Computed values

Ba$_2$Ta$_2$O$_7$ [Fd$\bar{3}$m] was studied in MACE-MPA-0+D3(BJ) (machine-learned potential), where its formation energy per atom equals -3.05 eV per atom.
Hf3ZrO8 [I-42m] (-1% uniaxial strain along [001]) was studied in PW91, where its average electron effective mass equals 0.80 mₑ.
HfZrSe$_3$Te [P2$_1$/m] was studied in DFT-PBE (remark: doubtful: it includes the strain energy of another functional's geometry), where its formation energy per atom equals -1.20 eV per atom.
spinel tin nitride was studied in DFT-PBEsol, where its average volume per atom equals 13.3 Å³ per atom.
ordered CdS₀.₂₅Se₀.₂₅Te₀.₅ [P3m1] (+2% [0001] uniaxial strain) was studied in MACE-MPA-0 (machine-learned potential), where its average volume per atom equals 32.8 Å³ per atom.
Within DFT (LDA), ZrSnS4 [P-4m2] (at 2 GPa) (remark: doubtful) is found to have a density of electronic states g(E) within roughly 0.2 eV on either side of the Fermi level of 0.124 states/eV per atom.
Within MACE-MPA-0 (machine-learned potential), NiAs-type PtSn [P63/mmc] (-3% uniaxial strain along [11-20], other dimensions held) is found to have a lowest optical phonon frequency at Γ (imaginary shown as negative) of 84.39 cm^-1.
Within DFT-PBE, SnHfO2S [P4/mmm] (at 6 GPa) is found to have an average electron effective mass of 0.13 mₑ.
When unstrained Ni3Mn (Cu3Au type, Pm-3m) is measured, the saturation moment per atom is 1.1 μB (0 K, ordered state). Within DFT-PBE, L12 Ni$_3$Mn [Pm$\bar{3}$m] (-0.5% (111) biaxial strain) is found to have a net magnetization of 1.14 μB per atom.
Within DFT-PBEsol, Fe$_2$SbTe [P$\bar{6}$m2] (under uniaxial strain of -0.8% in the [0001] direction) is found to have an average transverse strain of 0.251 %.
Within DFT-PBE, CdHgZn$_2$S$_4$ [P3m1] (remark: doubtful) is found to have an average electronic part of the relative permittivity of 7.029 and a static refractive index n(0) averaged over directions of 2.651.
Al$_2$NP [P3m1] was studied in DFT-PBE, where its elastic stiffness constant C$_{44}$ equals 51.27 GPa.